Computed values

When Cs3AgGe4 [P-4m2] is calculated with hybrid DFT (HSE06), the theoretical band-gap energy is 0.9 eV.
When BaTeO3 [Ama2] is calculated with r2SCAN, averaged at 300 K, the mean hole effective mass m_h* is 1.53 m_0.
When Rb2Hf2SnO7 [P-1] is calculated with DFT (r2SCAN), the optical dielectric constant is 3.16, the frequency of the lowest Γ-point optical mode is 38 cm^-1 and the max. Gamma-point phonon frequency (incl. LO/TO splitting) is 662 cm^-1.
When Zr₂PS₂ [P3̄m1] is calculated with rev-vdW-DF2, the density ρ is 4.38 g/cm^3 and the D(E_F) is 0.36 per eV per atom.
When GaHgBSe₄ [I4̄] is calculated with DFT (r2SCAN), the density ρ is 5.93 g/cm^3, the energy above the convex hull of competing phases is 34 meV/atom and the cohesion energy is 3.18 eV per atom.
When HfSe₂S [P2₁/m] is calculated with r2SCAN+D4, the mean atomic volume is 23 Å³ per atom.
We ran DFT (r2SCAN) on ZrHS [P6̄m2] and found that its density ρ is 5.36 g/cm^3, its energy above the convex hull of competing phases is 137 meV/atom, its cohesion energy is 4.83 eV per atom and its D(E_F) is 0.53 per eV per atom.
When Sn₂BO₃I [P321] is calculated with hybrid DFT (HSE06), the theoretical direct gap E_g^dir is 3.15 eV.
We ran rev-vdW-DF2 on potassium magnesium rhodium fluoride (KMgRhF₆) [P312] and found that its theoretical band-gap energy is 2.1 eV.
When Ti₃B₂C₂ [R3̄m] (compare: mixture) is calculated with DFT-PBE, the electronic band gap at the PBE level is 0.00 eV.
When the K-Sr-Zn-Bi compound K₂SrZnBi₂ [I4̄m2] is calculated with hybrid DFT (HSE06), the magnetization M is 0.0 μB per atom.
We ran DFT (r2SCAN) on rhenium carbide (Re₂C) [P6₃/mmc] and found that its density ρ is 18.32 g/cm^3, its cohesion energy is 7.31 eV per atom and its D(E_F) is 0.34 per eV per atom.
When BPN₂ [Pmn2₁] (temperature: 300, bands: hse06, carriers: holes, doping: 19) is calculated with AMSET (r2SCAN's bands fitted to HSE06's, with spin-orbit coupling), the AMSET thermopower at 300 K for 10¹⁹ cm⁻³ hole doping is 245 uV/K, the peak thermoelectric power factor (PF) for holes calculated with AMSET at 300 K is 12.1 μW/(cm K²) and the peak p-type ZT at 300 K with an assumed lattice thermal conductivity is 0.33.
We ran DFT (r2SCAN) on Rh₂S₃ (rhodium(III) sulfide) [R3̄c] and found that its compression modulus is 154 GPa.
When BeTiO₃ (beryllium titanate) [Amm2] is calculated with DFT (r2SCAN), the E_form is -3.1 eV per atom.
When RbPt4Si3 [P4/mmm] is calculated with phonons alone in r2SCAN, at 300 K, the electron MFP at 300 K from r²SCAN is 10.9 nm.